When the reaction Ir(C2H4)2(Cp)* → Ir(C2H4)(Cp)* + C2H4* on Ir(211) precovered with 7.7 O per nm² (1.82 nm² cell) is calculated with rev-vdW-DF2 (remark: this method missed its lab check on clean surfaces' barriers; the clean surface was searched harder than the layer; it binds differently on the clean surface; the clean surface's value is doubtful), the ΔETS relative to the clean surface (gas-phase reference for both) is 3.56 eV.
We ran harmonic transition-state theory on rev-vdW-DF2 on the reaction Al(MeCp)* → Al* + (MeCp)* on Al-terminated D023-ZrAl3(110) (remark: this method missed its lab check on barriers; DFT didn't follow the whole path) and found that its log10 k_fwd (s⁻¹) at 200 °C is 6.2, its log10 k_fwd (s⁻¹) at 300 °C is 7.3, its log10 k_fwd (s⁻¹) at 400 °C is 8.1, its log10 of the reverse rate constant in s⁻¹ at 300 °C, per site at unit coverages is 6.6 and its base-10 logarithm of the reactive sticking coefficient at 300 °C is 0.0.
We ran PW6B95-D3(BJ)//ωB97X-D3(BJ) on the vapor-phase conversion of RhCl(CO) into RhH(SH)Cl(CO) via H2S oxidative addition (remark: the same calculation in ωB97M-V missed its lab check on activation energies) and found that its activation enthalpy at 298 K relative to the separated reactants on the triplet surface is 29.4 kJ/mol.
When a shorted metal-ferroelectric-metal structure of Pca2_1 Hf0.5Zr0.5O2(001) with O-terminated IrO2(100) as top and bottom electrodes (8 cation planes thick, ordered alloy, rutile IrO2 strained to fit the film, abrupt single-domain model, polarization counted from cubic fluorite, with 1/2 O removed for each outermost cation at its top interface, polarized away from the top interface, planes counted from the interface that the polarization points away from) is calculated with r2SCAN+rVV10 (remark: not checked against measurements), the mean Bader charge per cation in cation plane 1 is 2.60 e, the mean Bader charge per cation in cation plane 2 is 2.66 e, the mean Bader charge per cation in cation plane 3 is 2.67 e, the mean Bader charge per cation in cation plane 4 is 2.67 e, the mean Bader charge per cation in cation plane 5 is 2.67 e and the mean Bader charge per cation in cation plane 6 is 2.67 e.
When the B-N pair (BMg–NO) in rock-salt MgO (charge +1, spin 1/2, about Cs symmetry, nucleus: O with 6 Mg at 2.08 to 2.18 Å, 2.93 Å from the atom with the most spin, mean of 2 alike) is calculated with DD-PBE0 on HSE06 geometries (remark: this charge is never the stable one), the ¹⁷O A_iso is -8.96 MHz, the ¹⁷O anisotropic HFCC A_aniso (A∥ = A_iso + 2A_aniso) is -7.14 MHz, the ¹⁷O quadrupole coupling constant is -0.79 MHz and the site spin magnetisation (Voronoi-cell integration) is 0.040 electrons.
We ran DFT-r2SCAN on an O atom (bonded to 2 In and 1 Ga; to 2 In and 2 Ga without the defect; 3.11 Å from the defect) at interstitial H (charge +1; as a hydroxyl; nearest metals Ga at 2.6 Å, Zn at 2.6 Å, In at 2.7 Å, In at 2.7 Å and In at 2.7 Å) in a-In–Ga–Zn–O with cation ratio In:Ga:Zn = 2:3:1 (remark: such values missed their lab check; a learned potential made the glass; the structure isn't a minimum in HSE06; includes a lasting rearrangement of the glass) and found that its ¹⁷O quadrupolar coupling constant C_Q is 5.43 MHz and its quadrupolar asymmetry parameter ηQ is 0.12.
When the Cd-S pair (CdGa–SN) in α-GaN (charge +1, spin 1/2, about C1 symmetry, nucleus: Ga with 4 N at 1.93 to 1.95 Å, 1.95 Å from the atom with the most spin, the lower in isotropic coupling's size of 2 such) is calculated with DFT-HSE06 (remark: the isotropic part lacks core polarization), the smallest-magnitude principal value of the ⁶⁹Ga hyperfine tensor is -78.6 MHz, the gallium-69 hyperfine parameter along the principal axis of second-strongest coupling is -82.9 MHz and the gallium-69 hyperfine parameter along the principal axis of strongest coupling is -85.3 MHz.
We ran LAK on r2SCAN geometries on a Ga atom (bonded to 5 O; 3.72 Å from the defect) at an O vacancy (charge 0; the missing O was bonded to 2 In and 2 Ga; nearest metals Ga at 1.5 Å, In at 1.8 Å, In at 2.2 Å, Ga at 2.5 Å and Ga at 3.7 Å) in a-InGaO (In:Ga = 1:2) (remark: such values missed their lab check; a learned potential made the glass) and found that its ⁷¹Ga NMR quadrupolar coupling parameter C_Q is -15.0 MHz.